monoclinic lanthanum lutetium oxide (LaLuO3) (space group No. 11), (001)-oriented surface, 13.3 Å film | MACE-MPA-0 (machine-learned potential) | E_surf 1.7 J/m²
TiNiSi2 (space group Pmmn), (001) surface, 14.5 Å film | RPBE | E_surf 1.1 J/m²